Within binary-encounter-Bethe (BEB) theory on G0W0 levels//ωB97X-D3(BJ), gaseous MgCp2(OH2) (name: aquabis(cyclopentadienyl)magnesium) (remark: not checked against measurements) is found to have a total cross section for ionization by electron impact at 8 eV of 0.106 Å², a total cross section for ionization by electron impact at 10 eV of 1.70 Å², a total cross section for ionization by electron impact at 12 eV of 3.42 Å², a total cross section for ionization by electron impact at 15 eV of 6.98 Å², a total cross section for ionization by electron impact at 20 eV of 13.3 Å² and a total cross section for ionization by electron impact at 30 eV of 22.4 Å². a single Co adatom on the Al(111) surface whose outermost layer is one-quarter Mn was studied in DFT-PBEsol (remark: the adatom is metastable, as it's lower once it enters or rearranges the surface; the adatom is partly embedded, or the surface buckles under it; functionals disagree on its spin; the added element's arrangement is assumed), where its adatom–Mn bond length (shortest) at the most stable site equals 2.19 angstrom, its height h at the preferred adsorption site, above the top atom of the clean surface equals 0.35 angstrom, its net Bader charge at the lowest-energy adsorption site equals -2.14 e and its abs(m$_{s}$) of the adatom from Hirshfeld partitioning, lowest-energy adsorption site equals 0.14 μB. Within HSE06 on r2SCAN geometries, a Zn atom (bonded to 4 O; 3.83 Å from the defect) at interstitial H (charge -1; as H on metal; nearest metals Zn at 1.8 Å, In at 1.9 Å, In at 2.3 Å, Zn at 2.8 Å and Zn at 3.2 Å) in amorphous In-Zn-O with In:Zn = 1:2 (remark: such values missed their lab check; a learned potential made the glass; usually not the lowest form at this charge; includes a lasting rearrangement of the glass; the sign means little, as η is near 1) is found to have a zinc-67 quadrupolar coupling C_Q of -10.0 MHz. Sn on Si's site near the interface of pseudomorphic Si0.75Ge0.25 on Si(001) (2.1 Å into the Si0.75Ge0.25 from interface 1, at a site bonded to 4 Si) was studied in HISS (remark: one site in one model; shallow levels aren't counted), where its charge state stable throughout the band gap of Si$_{0.75}$Ge$_{0.25}$ equals 0.00 e.